pristine (100) surface of TiN, full inhibitor layer of ethanethiol (bound by EtSH → C2H5S* + ½ H2), 1.78 nm² slab cell, inhibitor loading 5.0 molecules/nm²; r²SCAN+rVV10; workfunction: 4.13 eV
adlayer of MoCp on Mo(111), A = 1.55 nm²; rev-vdW-DF2; electron work function at a surface coverage of 0.6 nm⁻²: 4.02 eV; Δq_Bader per adsorbate (mean, negative for electron gain) at 0.6 nm⁻²: -0.09 e; electron work function at a surface coverage of 1.3 nm⁻²: 3.86 eV; Δq_Bader per adsorbate (mean, negative for electron gain) at 1.3 nm⁻²: -0.13 e; electron work function at a surface coverage of 1.9 nm⁻²: 3.69 eV; Δq_Bader per adsorbate (mean, negative for electron gain) at 1.9 nm⁻²: -0.37 e
O/Al(111) with 3.6 O atoms nm⁻² adsorbed on the originally clean surface, cell area 0.83 nm²; RPBE//r²SCAN+rVV10 (remark: r2SCAN+rVV10 missed its lab check on level shifts); electron work function: 3.95 eV; shift in work function (ΔΦ) caused by the surface modification: -0.07 eV
pseudomorphic Au overlayer on Pt(100), θ = 2 ML; r²SCAN+rVV10; surface work function: 5.26 eV; shortest adlayer–Pt(substrate) interatomic distance, first adlayer: 2.88 Å; mean Bader charge per first-layer atom: 0.05 e; top-layer spin magnetic moment per atom (Hirshfeld, absolute value): 0.00 Bohr magnetons; d-band centre of the outermost atomic layer, referenced to the Fermi energy: -3.57 eV
pseudomorphic Mg overlayer on Hf(0001), θ = 2 ML; r²SCAN+rVV10 (remark: the slab's magnetism may be an artefact); surface work function: 4.15 eV; shortest adlayer–Hf(substrate) interatomic distance, first adlayer: 3.22 Å; top-layer spin magnetic moment per atom (Hirshfeld, absolute value): 0.00 Bohr magnetons
bare (111) face of copper, full inhibitor layer of HCOOH (bound by HCOOH → CHO2* + ½ H2), 1.48 nm² slab cell, inhibitor loading 6.7 molecules/nm²; r²SCAN+rVV10; workfunction: 3.89 eV
C6H6/t-MoSi2(112), Si-terminated surface, A = 1.24 nm²; rev-vdW-DF2 (remark: the surface itself rearranges; a forced packing, past saturation); electron work function at a surface coverage of 3.2 nm⁻²: 3.86 eV; Δq_Bader per adsorbate (mean, negative for electron gain) at 3.2 nm⁻²: -0.95 e
cubic AlIr (Pm-3m), free-standing (110) slab, 1.06 nm thick,, 5 atomic planes, ordered array of 7.9 F adatoms per nm² on the upper surface; RPBE on rescaled r²SCAN geometries (remark: this method missed its lab check on elements' work functions); work function Φ averaged over both faces: 5.44 eV
adlayer of Cp on Si-terminated HfSi(210) (axes b < c < a), A = 2.14 nm²; rev-vdW-DF2; electron work function at a surface coverage of 3.3 nm⁻²: 3.96 eV; Δq_Bader per adsorbate (mean, negative for electron gain) at 3.3 nm⁻²: -0.57 e; electron work function at a surface coverage of 3.7 nm⁻²: 3.96 eV; Δq_Bader per adsorbate (mean, negative for electron gain) at 3.7 nm⁻²: -0.57 e
rearranged form of bare C54-TiSi2(001), after adsorbing 5.1 Cl per nm², cell area 1.57 nm²; RPBE//r²SCAN+rVV10 (remark: a rebuilt layer, which a real surface needn't reach); electron work function: 5.68 eV; shift in work function (ΔΦ) caused by the surface modification: 1.38 eV
adlayer of PF3 on the Si-terminated (110) surface of Mo5Si3, A = 1.01 nm²; rev-vdW-DF2; electron work function at a surface coverage of 1.0 nm⁻²: 5.08 eV; Δq_Bader per adsorbate (mean, negative for electron gain) at 1.0 nm⁻²: -0.24 e; electron work function at a surface coverage of 2.0 nm⁻²: 5.20 eV; Δq_Bader per adsorbate (mean, negative for electron gain) at 2.0 nm⁻²: -0.23 e; electron work function at a surface coverage of 3.0 nm⁻²: 5.26 eV; Δq_Bader per adsorbate (mean, negative for electron gain) at 3.0 nm⁻²: -0.22 e
an adlayer of CH2CHCH2 on Si-terminated CoSi2(111), 1.12 nm² cell; rev-vdW-DF2 (remark: the surface itself rearranges; a forced packing, past saturation); electron work function at a surface coverage of 9.0 nm⁻²: 4.00 eV; Δq_Bader per adsorbate (mean, negative for electron gain) at 9.0 nm⁻²: -0.68 e
NiSi (Pnma), free-standing 0.57 nm diameter [001] nanowire, 12 atoms per repeat, as Ni6Si6; RPBE on rescaled r²SCAN geometries (remark: this method missed its lab check on elements' work functions; partly reconstructed from the ideal cut); Φ: 4.34 eV
an adlayer of C2H5 on Al-terminated Al3Ta(110), 1.4 nm² cell; rev-vdW-DF2 (remark: may be far too high, as forms that rebuild the surface were set aside); electron work function at a surface coverage of 8.6 nm⁻²: 4.20 eV; Δq_Bader per adsorbate (mean, negative for electron gain) at 8.6 nm⁻²: -0.66 e
Au (Fm-3m), free-standing 1.91 nm thick (111) film, 8 atomic layers; r2SCAN (remark: this method missed its lab check on elements' work functions); Φ: 5.17 eV
CH-covered Si-terminated MnP-type RhSi(011) (cell setting b < a < c), A = 1.58 nm²; rev-vdW-DF2 (remark: the surface itself rearranges); electron work function at a surface coverage of 2.5 nm⁻²: 4.53 eV; Δq_Bader per adsorbate (mean, negative for electron gain) at 2.5 nm⁻²: -1.28 e; electron work function at a surface coverage of 5.1 nm⁻²: 4.44 eV; Δq_Bader per adsorbate (mean, negative for electron gain) at 5.1 nm⁻²: -1.30 e; electron work function at a surface coverage of 7.6 nm⁻²: 4.51 eV; Δq_Bader per adsorbate (mean, negative for electron gain) at 7.6 nm⁻²: -1.31 e
Ir(111), with a quarter layer of O in fcc hollows (2×2), after adsorbing 3.9 Cl per nm², cell area 1.02 nm²; rev-vdW-DF2//r²SCAN+rVV10 (remark: r2SCAN+rVV10 missed its lab check on level shifts); electron work function: 6.59 eV; shift in work function (ΔΦ) caused by the surface modification: 0.74 eV
adsorbed NH3 on the (10-15) surface of ruthenium, A = 1.35 nm²; rev-vdW-DF2; electron work function at a surface coverage of 0.7 nm⁻²: 4.26 eV; Δq_Bader per adsorbate (mean, negative for electron gain) at 0.7 nm⁻²: 0.13 e; electron work function at a surface coverage of 3.0 nm⁻²: 3.02 eV; Δq_Bader per adsorbate (mean, negative for electron gain) at 3.0 nm⁻²: 0.08 e; electron work function at a surface coverage of 4.4 nm⁻²: 2.40 eV; Δq_Bader per adsorbate (mean, negative for electron gain) at 4.4 nm⁻²: 0.04 e
tetragonal niobium monophosphide (I41md), freestanding [110]-oriented nanowire, 0.66 nm in diameter,, 10 atoms per unit cell, composition Nb5P5; RPBE on rescaled r²SCAN geometries (remark: this method missed its lab check on elements' work functions; partly reconstructed from the ideal cut); Φ: 4.26 eV
bare (111) face of platinum, full inhibitor layer of aniline (bound by aniline → aniline*), 1.67 nm² slab cell, inhibitor loading 1.8 molecules/nm²; r²SCAN+rVV10; workfunction: 3.66 eV
single-atom Ru on a free-standing graphene monolayer with a 4-atom vacancy (central C + 3 first neighbours), as adsorbed, periodic sheet model with 68 atoms; r²SCAN+rVV10; WF, atom side: 4.65 eV
pseudomorphic Co overlayer on V(100), θ = 2 ML; r²SCAN+rVV10 (remark: the slab's magnetism may be an artefact); surface work function: 4.34 eV; shortest adlayer–V(substrate) interatomic distance, first adlayer: 2.53 Å; mean Bader charge per first-layer atom: -0.52 e; top-layer spin magnetic moment per atom (Hirshfeld, absolute value): 1.99 Bohr magnetons; d-band centre of the outermost atomic layer, referenced to the Fermi energy: -1.93 eV
pseudomorphic Nb on clean Ti-terminated TiN(111), 1 monolayer; r²SCAN+rVV10 (remark: the slab's magnetism may be an artefact); surface work function: 4.75 eV; shortest adlayer–Ti(substrate) interatomic distance, first adlayer: 2.79 Å; mean Bader charge per first-layer atom: -0.41 e; top-layer spin magnetic moment per atom (Hirshfeld, absolute value): 0.32 Bohr magnetons; d-band centre of the outermost atomic layer, referenced to the Fermi energy: 0.91 eV
pseudomorphic Ru on Co(0001), 1 monolayer; r²SCAN+rVV10; surface work function: 5.40 eV; shortest adlayer–Co(substrate) interatomic distance, first adlayer: 2.57 Å; mean Bader charge per first-layer atom: -0.13 e; top-layer spin magnetic moment per atom (Hirshfeld, absolute value): 0.04 Bohr magnetons; d-band centre of the outermost atomic layer, referenced to the Fermi energy: -1.86 eV
cubic ruthenium monoaluminide (Pm-3m), free-standing (100) slab, 0.75 nm thick,, 5 atomic planes, Al termination on each side, ordered N adsorption on the top surface at 5.6 atoms nm⁻²; r2SCAN (remark: this method missed its lab check on elements' work functions; the adsorbed layer is unstable against desorbing as molecules); work function Φ averaged over both faces: 3.83 eV
pseudomorphic W overlayer on Ag(110), θ = 3 ML; r²SCAN+rVV10; surface work function: 4.40 eV; shortest adlayer–Ag(substrate) interatomic distance, first adlayer: 2.97 Å; mean Bader charge per first-layer atom: 0.25 e; top-layer spin magnetic moment per atom (Hirshfeld, absolute value): 0.00 Bohr magnetons; d-band centre of the outermost atomic layer, referenced to the Fermi energy: 0.10 eV
pseudomorphic V overlayer on Al(100), 1 monolayer; r²SCAN+rVV10; surface work function: 4.15 eV; shortest adlayer–Al(substrate) interatomic distance, first adlayer: 2.69 Å; top-layer spin magnetic moment per atom (Hirshfeld, absolute value): 2.00 Bohr magnetons; d-band centre of the outermost atomic layer, referenced to the Fermi energy: 0.58 eV
adlayer of PF3 on the Si-terminated (110) surface of Mo3Si, A = 1.35 nm²; rev-vdW-DF2; electron work function at a surface coverage of 5.2 nm⁻²: 5.40 eV; Δq_Bader per adsorbate (mean, negative for electron gain) at 5.2 nm⁻²: -0.16 e; electron work function at a surface coverage of 5.9 nm⁻²: 5.40 eV; Δq_Bader per adsorbate (mean, negative for electron gain) at 5.9 nm⁻²: -0.15 e
adsorbed CH on the (111) surface of nickel, A = 0.85 nm²; rev-vdW-DF2; electron work function at a surface coverage of 14.2 nm⁻²: 3.61 eV; Δq_Bader per adsorbate (mean, negative for electron gain) at 14.2 nm⁻²: -0.33 e; electron work function at a surface coverage of 15.3 nm⁻²: 3.49 eV; Δq_Bader per adsorbate (mean, negative for electron gain) at 15.3 nm⁻²: -0.32 e; electron work function at a surface coverage of 16.5 nm⁻²: 3.31 eV; Δq_Bader per adsorbate (mean, negative for electron gain) at 16.5 nm⁻²: -0.31 e
one Ti atom on free-standing graphene with a six-atom hole (one ring) whose 6 rim atoms each carry one F, where it lands, in a periodic sheet of 72 atoms; r²SCAN+rVV10; WF, atom side: 3.45 eV
tetragonal tantalum monophosphide (I41md), free-standing (112) slab, 0.65 nm thick,, 6-atomic-layer slab, asymmetrically terminated, topmost layer Ta; PBEsol on rescaled r²SCAN geometries (remark: this method missed its lab check on elements' work functions); work function Φ averaged over both faces: 4.33 eV
VSi2 (P6222), free-standing 0.65 nm diameter [2-1-10] nanowire, 12 atoms per repeat, as V4Si8; r2SCAN (remark: this method missed its lab check on elements' work functions; partly reconstructed from the ideal cut; magnetic here, unlike the bulk, perhaps spuriously); Φ: 4.70 eV